| compound | symmetry | system | theory | remark | electronic DOS in a window of about ±0.2 eV centered on the Fermi energy [states/eV per atom] |
|---|---|---|---|---|---|
| CaAlSi (110) | #109 | thickness t = 13.4 Å | PBEsol | - | 0.386 |
| BaZn3Ga | I4mm | (100) surface, 9.0 Å film | LDA | doubtful | 0.604 |
| FeAlGe | P4/nmm | (001) surface, 10.9 Å film | r2SCAN | - | 0.528 |
| Hf3Rh2PdGaAl2 (010) | #38 | thickness t = 18.6 Å | LDA | - | 0.652 |